Computed values

crystal & space group & theory & remark & result \\
\hline
tetragonal GdPaZr$_6$O$_{16}$ & I$\bar{4}$m2 & r2SCAN meta-GGA & the magnetic order is undecided & net magnetic moment 0.29 μB/atom \\
(H3O)PbFe5(HSO4)6(SO4)6 & P1 & r2SCAN+U & - & density 2.92 g/cm³; energy above competing phases 11 meV/atom \\